DFT results

Mg4TiIn (space group Amm2) was studied in PET-OMat-S (machine-learned potential), where its formation energy equals 0.1 eV/atom.